Simulation summary

compound	symmetry	system	functional	remark	result
ligand redistribution GeCl2(CH3)2(g) + Al(CH3)3(g) → GeCl(CH3)3(g) + Al(CH3)2Cl(g)	-	-	ωB97X-D3(BJ)	-	activation entropy ΔS‡ at 298 K and 1 bar for the singlet pathway from isolated reactants -194.7 J/(mol K); ΔZPE‡ (singlet, relative to separated reactants) 8.4 kJ mol⁻¹
protonolysis reaction CrO2Cl2(g) + H2O2(g) → CrO2(OOH)Cl(g) + HCl(g)	-	-	PBE0-D3(BJ)//ωB97X-D3(BJ)	the same calculation in ωB97M-V missed its lab check on transition metals' reaction enthalpies	reaction enthalpy ΔHr (298 K) 6.9 kJ mol⁻¹
Ru at the coincidence interface of Cu(111) with Ta-terminated rock-salt TaN(111)	-	one solute atom per 0.72 nm², matched at 13:9 surface cells, rotated by 13.9°, TaN strained by -2.3% and -2.3%	DFT-PBEsol	not checked against measurements; an idealized interface, with no sites tried inside the TaN; the partner has distorted	E_seg,min (from a bulk Cu substitutional site, negative if bound) -0.77 eV
bare Ir(111) substrate	-	ordered monolayer of the sulfonic acid C12H26O3S (R-SO3H → RSO3* + ½ H2, R = dodecyl), 4.49 molecules/nm², 2 per cell	rev-vdW-DF2	-	N_gauche in the tails 0 per cell; average number of bonds to the surface 2.5 per molecule; average length of the bonds between the molecule's oxygen and surface iridium 2.23 Å
F on the O sublattice at the (100) twin boundary of monoclinic HfO2	-	charge +1e, solute coverage 1/1.10 nm⁻²	DD-PBE0	not checked against measurements; no finite-size charge correction	energy of the solute at its most stable segregation site minus that on a substitutional site in bulk HfO2 -0.02 eV
beta-Ga2O3	C2/m	Fe on Ga's site next to Ge on Ga's site, charge +1, spin 5/2, on the Ga site with 4 O at a mean 1.84 Å and the Ga site with 6 O at a mean 2.00 Å, about C1 symmetry, nucleus: Ge with 4 O at 1.75 to 1.77 Å, part of the defect, 3.51 Å from the atom with the most spin	DD-PBE0 on HSE06 geometries	-	integrated spin magnetization in the atom's Voronoi volume 0.002 electrons
a-Ga-Zn-O (cation ratio Ga:Zn = 5:1)	-	O atom (neighbours Ga at 1.83 Å (which has 4 O), Ga at 1.86 Å (4 O), Ga at 1.99 Å (5 O); 2.38 Å from the defect) at an O vacancy holding one H (charge +1; as H on metal; the missing O was bonded to 3 Ga; nearest metals Ga at 1.7 Å, Ga at 2.3 Å, Ga at 2.5 Å, Ga at 2.9 Å and Ga at 3.3 Å)	LAK on r2SCAN geometries	such values missed their lab check; a learned potential made the glass	¹⁷O quadrupolar coupling constant C_Q 5.32 MHz; η (EFG) 0.59
(CH3)2NNH2(ad) → CH3N(CH2)NH2(ad) + H(ad) on EtCp/Rh(111) (EtCp precoverage 1.9 × 10¹⁴ cm⁻²)	-	cell cross-section 1.57 nm^2	RPBE//rev-vdW-DF2	any barrier to entering the layer is left out	transition-state energy relative to the gas-phase reactant 1.07 eV
gaseous SnH3(NHtBu)	-	name: (tert-butylamido)trihydridotin	binary-encounter-Bethe (BEB) theory on G0W0 levels//ωB97X-D3(BJ)	not checked against measurements	σ_ion (total, electron impact, 70 eV) 19.6 Å²; σ_ion (total, electron impact, 100 eV) 18.8 Å²; σ_ion (total, electron impact, 200 eV) 14.5 Å²; σ_ion (total, electron impact, 500 eV) 8.34 Å²; σ_ion (total, electron impact, 1000 eV) 5.01 Å²
a single Pt adatom on Cu(111) under 1.5% of biaxial tension	-	-	transition-state theory on PBEsol with r2SCAN+rVV10's prefactor	not checked against measurements; only a scale, as the barrier is under 3 kT	hopping rate per path in the easiest direction at 25 °C 2e+11 s⁻¹; hopping rate per path in the easiest direction at 100 °C 3.1e+11 s⁻¹; hopping rate per path in the easiest direction at 250 °C 5.3e+11 s⁻¹; hopping rate per path in the easiest direction at 400 °C 7.1e+11 s⁻¹
elementary step H2O(ads) + I(ads) → HI(ads) + OH(ads) on the Al-terminated (10-11) surface of Ni2Al3	-	-	RPBE//rev-vdW-DF2	a lower minimum lies just before the saddle	ΔE‡ from the separately adsorbed reactants 0.88 eV
gaseous Hf(NMe2)3(OiPr)	-	name: tris(dimethylamido)(isopropoxo)hafnium	binary-encounter-Bethe (BEB) theory on G0W0 levels//ωB97X-D3(BJ)	not checked against measurements	σ_ion (total, electron impact, 50 eV) 40.1 Å²; σ_ion (total, electron impact, 70 eV) 42.3 Å²; σ_ion (total, electron impact, 100 eV) 41.1 Å²; σ_ion (total, electron impact, 200 eV) 32.6 Å²; σ_ion (total, electron impact, 500 eV) 19.1 Å²; σ_ion (total, electron impact, 1000 eV) 11.6 Å²
ZrSiO4	I41/amd	Al on Si's site next to F on O's site, charge -1, spin 1/2, about Cs symmetry, nucleus: O with 1 Si at 1.61 Å and 2 Zr at 2.16 to 2.19 Å, 2.16 Å from the atom with the most spin	DFT-HSE06	-	isotropic ¹⁷O HFCC 6.76 MHz; electron–nuclear dipolar coupling constant T for ¹⁷O (A∥ = A_iso + 2T) -2.20 MHz; integrated spin magnetization in the atom's Voronoi volume 0.045 electrons; Ns↑ − Ns↓ in the atom's PAW sphere -0.001 electrons; PAW-sphere p spin population of the atom 0.003 electrons
intergranular diffusion of Ti along the Σ5 (001) twist grain boundary of fcc Al	-	-	DFT-PBEsol	the same calculation in r2SCAN missed its lab check; may depend on the cell's width	Ti–V pair migration energy along [310] (Al sites) 1.13 eV
GaAl7N8	No. 8	point defect Re_Ga, ordered alloy	DFT-HSE06	-	zero-phonon line energy E_ZPL for capture of an electron by the defect with charge +2 2.97 eV; relaxation energy for electron capture in charge state +2 0.74 eV; average phonon energy for electron capture in charge state +2 86 meV; Huang–Rhys factor (lower bound) for electron capture in the +2 charge state 8.6; classical energy barrier to non-radiative electron capture by the defect in charge state +2 1.67 eV; vertical emission energy for radiative electron capture by the +2 state 2.23 eV
γ-InSe (R3m) doped with Sn on 6.25% of the In sites (1.1×10²¹ cm⁻³)	-	bulk layered crystal, periodic array of neutral dopants, site beside 3 Se and 1 In (in its layer's upper half, along z), at the undoped r2SCAN+rVV10 lattice, site symmetry 3m	r2SCAN+rVV10	not checked against measurements; another form is close in energy, and other methods may prefer it	stress-free strain along c 0.145 %; strain ⊥ c expected on cell optimisation 0.307 %; ratio of linear lattice strain to dopant concentration, ε/N 2.38 Å^3; computed strain-induced band-gap shift (dopant lattice strain only) -0.039 eV
bare Ge(100), with buckled dimers (p(2×2))	-	Ti atom (in Cl3Ti; bonded to 3 Cl, and to 2 Ge of the surface) of the adsorbed product of the step TiCl4 → TiCl3* + Cl*, coverage 0.78 per nm²	r2SCAN ΔSCF on r2SCAN+rVV10 geometries	its lab check passed, but had no case like this; its calibration, in a metal, may not carry over; the product may have lower forms; less sure, as electrons probably drifted into a level that the hole pulls down; less sure for a transition metal in a compound	Ti 2p3/2 BE (vs. E_vac of the adsorbate-free surface, one-point calibration to experiment) 460.61 eV
O2 interstitial in amorphous Ga-Zn oxide with a cation ratio of Ga:Zn = 2:1	-	adjacent to a void, where the charge 0 state is a triplet O2 molecule with no metal bound to either O	HISS	a learned potential made the glass; not checked against measurements, and a related check on crystals missed; one site in one model	effective U parameter (correlation energy) -0.18 eV
hydroxylated anatase TiO2(001), with 4.7 terminal OH per nm²	-	surface Ti atom (bonded to 6 O; 1.5 Å below the adsorbate-free surface's top heavy atom) beside intact adsorbed SiHCl3, coverage 0.78 per nm²	r2SCAN+rVV10	the real surface's full reconstruction is left out	shortest Ti–O bond length 1.80 Å; longest Ti–O bond length 2.14 Å
thermal ALD of RuAl on Al/Ru-terminated RuAl(110) from Ru(chd)(CO)3, then AlH3(N(CH3)3)	-	doses: 10 Pa for 2 s then 100 Pa for 10 s, with 5 s purges, chd: 1,3-cyclohexadiene	a mean-field microkinetic model on optB88-vdW//rev-vdW-DF2 (worse than guessing on published processes)	this model missed its lab check; growth from the precursor alone may be false; the model has no sink for the precursor's carbon, so any that stays limits growth; unlimited, CVD-like growth from an endless supply of gas, off the film's composition, with solid C favoured; the co-reactant alone keeps depositing its own metal; the precursor alone deposits more if its residues can form a compound; not yet steady	net growth per cycle (GPC) of Al at 200 °C 1.3e+07 atoms/nm²; net growth per cycle (GPC) of Ru at 200 °C 0.63 atoms/nm²
dissociation of adsorbed Ni(CO)4 into adsorbed Ni(CO)3 and CO on mixed Ni/Si-terminated NiSi(111) precovered with 7.8 nickel atoms per nm²	-	cell cross-section 1.16 nm^2	rev-vdW-DF2	this method missed its lab check on clean surfaces' barriers; the saddle is mainly another motion than the bond's breaking; the clean surface's value is doubtful	ETS(covered) − ETS(clean), both relative to the gas phase -1.64 eV
reaction Ti(N(CH3)2)3(Cp)* → Ti(CH3NCH2)(N(CH3)2)2(Cp)* + H* on Si-terminated C54-TiSi2(111) precovered with 4.4 I per nm²	-	cell cross-section 1.82 nm^2	RPBE//rev-vdW-DF2	the reactant is unbound in this method, so this means little	activation energy from the adsorbed reactant 1.29 eV
Co in place of an interfacial Al atom in the Al3Sc(111)/Ru(0001) coincidence cell	-	1 solute per 0.87 nm², 3:13 surface unit cell match, twist angle 16.1°, Ru strain 2.7% and 2.7%	DFT-PBEsol	not checked against measurements; an idealized interface, with no sites tried inside the Ru	energy of the solute at its most stable segregation site minus that on a substitutional site in bulk Al3Sc 0.13 eV
Al4Sb3As	No. 215	point defect Na_Al, ordered alloy	DFT-HSE06	a further charge may be stable	maximum stable charge state 0.00 e; q_min (lowest stable charge state) -2 e